Computed values

| compound | symmetry | case | functional | remark | result | experiment |
|---|---|---|---|---|---|---|
| Cu2FeGa4 | I4/mmm | - | DFT-PBEsol | - | density of states within about 0.2 eV of the Fermi energy 0.457 states/eV per atom | - |
| AlB4N5 | Imm2 | +1% biaxial strain in the (001) plane | PBEsol+D3(BJ) | - | calculated band-gap energy 3.11 eV | - |
| Ga2SeTe2 | R-3m | - | optB88-vdW | - | frequency of the lowest Γ-point optical mode (negative values denote imaginary frequencies) -93.20 cm⁻¹ | - |
| AgCuGeHgS4 | I-4 | - | DFT-PBEsol | - | formation enthalpy -0.29 eV/atom | - |
| AgV2 | Fmmm | - | DFT-PBEsol | - | Poisson's ratio (Hill) 0.367; v_L (polycrystal) 5.260 km s⁻¹; transverse elastic wave velocity in the polycrystal 2.408 km s⁻¹; elastic-constant Debye temperature T_D 333.3 K | - |
| AgK2LiO4Th | Cm | - | MACE-MPA-0 (machine-learned potential) | without LO-TO splitting | highest optical phonon frequency at Γ 574 cm⁻¹ | - |
| Pt3Al | P-6m2 | on the lattice of Au3Al | DFT-PBEsol | doubtful | mean Fermi velocity ⟨v_F⟩ 5.424 10⁵ m/s | - |
| Ba4Se3Te | R-3m | - | r2SCAN+D3(BJ)-ATM+SOC | - | orientationally averaged effective hole mass (harmonic average) 0.641 mₑ | - |
| CInNSi | P3m1 | - | PET-OMat-S (machine-learned potential) | - | formation enthalpy -0.06 eV/atom | - |
| AlPd2Ta | P4/mmm | -1% biaxial strain in the (001) plane | DFT-r2SCAN | - | strain perpendicular to the (001) plane 1.283 % | - |
| C2Ti3 | C2/m | - | DFT-r2SCAN | - | formation enthalpy -0.96 eV/atom | - |
| Mg2ScSn | P4/mmm | - | DFT-PBEsol | without LO-TO splitting | highest optical phonon frequency at Γ 270 cm⁻¹ | - |
| InAl3Ga3P4Sb3 | Cm | - | DFT-PBEsol | - | formation enthalpy -0.25 eV/atom | - |
| B5N4Sb | Imm2 | - | DFT-r2SCAN | - | volume 8.1 Å³/atom | - |
| tantala | Cmmm | - | DFT-r2SCAN | without LO-TO splitting | highest optical phonon frequency at Γ 859 cm⁻¹ | - |
| Cl4KRb2Tl | P2/m | on the lattice of Rb2KTlBr4 | DFT (LDA) | - | static relative permittivity 12.3 | - |
| BiTaO4 | I41/a | - | PET-MAD-S 1.6 (machine-learned potential) | without LO-TO splitting | highest optical phonon frequency at Γ 799 cm⁻¹ | - |
| IrPtZnZr | I-4m2 | - | DFT-HSE06 | without LO-TO splitting | highest optical phonon frequency at Γ 232 cm⁻¹ | - |
| LiCdCl3 | Pm-3m | - | DFT (LDA) | - | orientationally averaged effective hole mass (harmonic average) 0.503 mₑ | - |
| NiSi2Y2Zn | Pmm2 | at 7.5 GPa | DFT-r2SCAN | - | longest Zn–X distance (X = first-shell neighbor) 2.335 angstrom; relative volume variation -6.554 % | - |
| GeO8Sn3 | Immm | - | DD-RSH-CAM | - | calculated band-gap energy 4.32 eV | - |
| wurtzite zinc telluride | - | +2.4% biaxial strain in the (10-10) plane, other dimensions held | DFT-r2SCAN | - | total energy per atom referenced to zero strain 11.48 meV atom⁻¹; average in-plane stress (tensile positive) 2.541 GPa | - |
| Al9SrY2 | R-3m | - | DFT-HSE06 | - | density of states within about 0.4 eV of the Fermi energy 0.382 states/eV per atom | - |
| Ag8Al | I4/mmm | +1.5% biaxial strain in the (110) plane | DFT-r2SCAN | - | strain perpendicular to the (110) plane -2.098 % | - |
| F8MgY2 | C2/m | +3% uniaxial strain along [010] | r2SCAN+D3(BJ)-ATM | - | static relative permittivity 8.6 | - |
| BaCl6Na2Sn | R3 | - | DFT-r2SCAN | without LO-TO splitting | highest optical phonon frequency at Γ 213 cm⁻¹ | - |
| Co2NiAl2 | R3m | - | DFT-HSE06 | - | calculated band-gap energy 0.00 eV | - |
| Ag2Cu3Pt | P2/m | on the lattice of NiAg2Cu3 | DFT-r2SCAN | - | frequency of the lowest Γ-point optical mode (negative values denote imaginary frequencies) 69.29 cm⁻¹ | - |
| Ag2AlCa3 | P4/mmm | - | AM05 | - | volume 24.3 Å³/atom | - |
| GeSi3 | Pmma | +2% uniaxial strain along [100] | PBEsol on HSE06 bands + spin-orbit coupling | doubtful | directionally averaged electron mobility at room temperature 662.2 cm2/V·s; electron mobility along the stress direction at room temperature 1347 cm2/V·s; average electron mobility perpendicular to the stress at room temperature 320.0 cm2/V·s; hole mobility μ_h at room temperature (averaged over directions) 1699 cm2/V·s; hole mobility parallel to the applied stress at room temperature 1101 cm2/V·s; mean hole mobility transverse to the applied stress at room temperature 1998 cm2/V·s | - |
| Al2Cd2Se5 | P-3m1 | - | TM | doubtful: it includes the strain energy of another functional's geometry | formation enthalpy -0.65 eV/atom | - |
| A15 SnZr3 | - | - | DFT-HSE06 | - | calculated band-gap energy 0.00 eV | band gap 0 eV (A15, a metal, no gap) |